Calculations on HfZrTi2Si8 (Cm) with PBE (remark: doubtful: it includes the strain energy of another functional's geometry) yield an energy relative to the composition-weighted average of HfTiSi4 and ZrTiSi4 in their Amm2 forms of -0.224 meV atom⁻¹.